First-principles data

## ZnCo2W in P4/mmm, tetragonal, -1.6% biaxial strain in the (001) plane
r2SCAN results
strain normal to the (001) plane: 2.106 %

## NiPt6Fe in P4/mmm, tetragonal, +4.5% biaxial strain in the (001) plane
PBEsol results
strain normal to the (001) plane: -5.777 %

## chalcopyrite CdGeP2 in I-42d, +4.5% biaxial strain in the (001) plane
HSE06 results
strain normal to the (001) plane: -5.415 %

## USbBi in P4/nmm, tetragonal, +2.4% biaxial strain in the (001) plane
PBEsol results
strain normal to the (001) plane: -1.285 %

## ZnBaSb2 in P4/nmm, tetragonal, +0.8% biaxial strain in the (001) plane
r2SCAN results
strain normal to the (001) plane: -0.662 %

## CoRu3WSi5 in P4mm, tetragonal, +2.4% biaxial strain in the (001) plane
r2SCAN results
strain normal to the (001) plane: -1.687 %

## SnNbTiHf in P4mm, tetragonal, -0.8% biaxial strain in the (001) plane
r2SCAN results
strain normal to the (001) plane: 0.770 %

## Nb3Se2 in I4/mmm, tetragonal, +3% biaxial strain in the (001) plane
r2SCAN+D3(BJ) results
strain normal to the (001) plane: -1.581 %

## AgPt6Zr in P4/mmm, tetragonal, -1.2% biaxial strain in the (001) plane
r2SCAN results
strain normal to the (001) plane: 1.502 %

## Ba2OTe in P4/nmm, -1% biaxial strain in the (001) plane
HSE06 results
strain normal to the (001) plane: 0.424 %

## Ga2AgPSe2 in I-4m2, tetragonal, -0.5% biaxial strain in the (001) plane
HSE06 results
strain normal to the (001) plane: 0.516 %

## Mg2Hg2ZnTe5 in I-4m2, -1% biaxial strain in the (001) plane
r2SCAN results
strain normal to the (001) plane: 1.291 %

## Mg5PdIn2 in I4/mmm, +1% biaxial strain in the (001) plane
r2SCAN results
strain normal to the (001) plane: -0.900 %

## ZrHf3O8 in I-42m, tetragonal, +1% biaxial strain in the (001) plane
r2SCAN results
strain normal to the (001) plane: -0.417 %

## Pt3Co3MoTi in P-4m2, tetragonal, -2.25% biaxial strain in the (001) plane
PBEsol results
strain normal to the (001) plane: 2.319 %

## LaCoGe3 in I4mm, +2% biaxial strain in the (001) plane
r2SCAN results
strain normal to the (001) plane: -1.411 %